DFT results

| compound | space group | case | theory | remark | result |
|---|---|---|---|---|---|
| gas-phase reaction ZnMe(NHiPr) → ZnMe(NH2) + propene | - | - | ωB97M-V//PBE0-D3(BJ) | not checked against measurements | activation enthalpy at 298 K (one step) 265.6 kJ/mol; Gibbs energy of activation at 298 K and 1 bar (one step) 269 kJ/mol; Gibbs energy of activation at 500 K and 1 bar (one step) 272 kJ/mol; Gibbs energy of activation at 700 K and 1 bar (one step) 274 kJ/mol |
| an isolated pair of neutral Na and Ag atoms | - | lowest electronic state found, the interaction energy over the bare nuclei's repulsion | scalar-relativistic r2SCAN | not checked against measurements | screening function (1.8 Å apart) 0.000403; screening function (2 Å apart) -4.37e-05; screening function (2.2 Å apart) -0.000303 |
| gas-phase electron-impact dissociative ionization SnClBr₂ + e⁻ → Br⁺ + SnClBr + 2e⁻ | - | - | CCSD(T)//ωB97X-D3(BJ) | not checked against measurements | thermochemical threshold energy at 0 K 12.99 eV |
| WSi₂ | I4/mmm, #139 | free-standing (110) slab, 0.68 nm thick,, 3-monolayer film, J ∥ [1-1-1], 300 K | PBEsol + non-self-consistent spin-orbit coupling on rescaled r2SCAN geometries | not checked against measurements | ballistic conductance per width 6.79 G₀/nm; ballistic conductance per cross-sectional area 0.773 ×10¹⁵ S/m²; ratio to the bulk's ballistic conductance per area 4.72; ratio to the bulk's conductivity (at the same constant relaxation time) 2.28 |
| zinc blende AlN doped with 20.8% B on the cation sites | - | zero pressure, one Al₃₈B₁₀N₄₈ SQS | r2SCAN+rVV10 | not checked against measurements | energy relative to the wurtzite phase 50.3 meV per formula unit |
| dimerized Si(100)-(2×1) slab with one Si–NH₂ and one Si–H bond per dimer (all Si–NH₂ on the same side of the row) | - | band of the Si-H stretch of SiH bonded to three Si (3 modes per cell) at the reacting site after the step N-H* + HfCl4 → N-HfCl3* + HCl, cell area 1.2 nm² | r2SCAN+rVV10 | the product may have lower forms | mean length of the stretching bonds 1.490 Å; Cartesian force constant between the bond's two atoms (along the bond) 16.2 eV/Å² |
| Rh | Fm-3m, #225 | La diffusion by exchange with a vacancy, replacing rhodium, with a rhodium-site vacancy as its partner | r²SCAN | - | Bader charge of La (in the lowest state) 1.27 e; magnetic moment of La (in the lowest state) 0.0 μB; relaxation volume (in the lowest state) 7.7 Å³; shortest La-Rh distance (in the lowest state) 2.55 Å |
| the reaction SiH2I* → SiH2* + I* on Mo(110) | - | - | harmonic transition-state theory on r2SCAN+rVV10//rev-vdW-DF2 | the same calculation in rev-vdW-DF2 missed its lab check on barriers; the saddle is mainly another motion than the bond's breaking | log10 of the forward rate constant in s⁻¹ (200 °C) 8.8; log10 of the forward rate constant in s⁻¹ (300 °C) 9.4; log10 of the forward rate constant in s⁻¹ (400 °C) 9.8; log10 of the backward rate constant in s⁻¹ (300 °C, per site at unit coverages) -5.1 |